Computed values

formula & symmetry & case & functional & result \\
\hline
Sc2InY2N5 & I4mm & - & DFT (r2SCAN) & cell volume per atom 13.0 A^3/atom \\
Zn$_4$KP$_2$As & P4/mmm, tetragonal & in the unit cell of RbZn$_4$P$_2$As & hybrid DFT (HSE06) & lowest optical-branch frequency at the BZ center (negative for an imaginary mode) 42.59 cm-1 \\